Within r2SCAN+rVV10, Mg8 Sc3 (R-3m, rhombohedral) (remark: the magnetic order is undecided) is found to have a total magnetic moment per atom of 0.00 Bohr magnetons per atom. Within r2SCAN meta-GGA, B4 Co2 Re1 (Immm, orthorhombic) (remark: the magnetic order is undecided) is found to have a total magnetic moment per atom of 0.14 Bohr magnetons per atom.